amorphous SiO2 with 4.1 OH per nm², C atom (in a molecule with no bond to the surface; bonded to 3 H and Si; one of 2 alike) of intact adsorbed SiMe2(NMe2)2, coverage 0.69 per nm² by PBEsol ΔSCF on r2SCAN+rVV10 geometries (remark: not checked against measurements; one small patch, and a learned potential made the glass; the surface is metastable, as it has a lower form) => core-level C 1s binding-energy shift (relative to C bonded to 3 H and Si in gaseous SiMe2(NMe2)2) 0.69 eV